DFT results

Q: What does r²SCAN give for Ni5Si in Amm2?
A: The resistivity times mean free path along worst axis is 14.2 ×10⁻¹⁶ Ω m² and the spin polarisation of current is 27 %.

Q: What does r²SCAN give for monoclinic Pb2P3O10 in Cm?
A: The resistivity times mean free path along worst axis is 74.6 ×10⁻¹⁶ Ω m².